Calculated properties

With rev-vdW-DF2//r²SCAN+rVV10, we obtain for the reaction B-O-H* + AlMe3 → B-O-AlMe2* + CH4 (next cycle's ligand exchange; following O-H* + BCl3 → O-BCl2* + HCl and then O-BCl2* + H2O → O-BCl(OH)* + HCl and then O-BCl(OH)* + H2O → O-B(OH)2* + HCl; the grafted B is bonded to one O of the surface) on α-cristobalite SiO₂(101) at a hydroxyl coverage of 4.9 nm⁻² (one OH per silanol Si) (cell area 1.63 nm²) (remark: not checked against measurements) a reactant Ead (negative for exothermic adsorption) of -0.96 eV.
Calculations on a non-defective Si-O bond near the interface of a HfO₂/SiO₂ bilayer on Si(110) (1.0 Å into the amorphous SiO2 from interface 1, the upper (110) face of Si against SiO2, total charge 0, reaction: among the atoms of Si-O + HF, a step that breaks O-H and F-H and forms O-H, Si-F, O-Hf and Si-F) with RPBE (remark: one path at one site in one model; not checked against measurements) yield a ΔE_rxn of 0.48 eV.
With r²SCAN+rVV10 on r²SCAN geometries, we obtain for the recoil ejection of F from the surface of (100)-oriented Si₀.₅Ge₀.₅ (2×1 reconstruction, starting termination of one H per dimer atom, subsequent HF uptake of 3.3 nm⁻²) (PKA: outermost F with 1 F–Si bond to the surface, direction: outward normal, cell: 1.22 nm², temperature: 0 K) (remark: not checked against measurements) an energy to remove a neutral F atom to infinity without relaxation of 6.73 eV.
Calculations on the reaction SiHCl3* → SiCl3* + H* on Si-terminated tetragonal WSi2(112) precovered with 8.0 Cl per nm² (1.24 nm² cell) with optB88-vdW//rev-vdW-DF2 (remark: the same calculation in rev-vdW-DF2 missed its lab check on clean surfaces' barriers; the surface itself rearranges; the layer rearranges into a lower form than its reference; counts from the reactant's rearranged layer; the top may be too high, as its layer is in a higher form than the reactant's; may include a further rebuilding of the surface) yield an activation energy (Ea) relative to the adsorbed reactant state of 3.22 eV.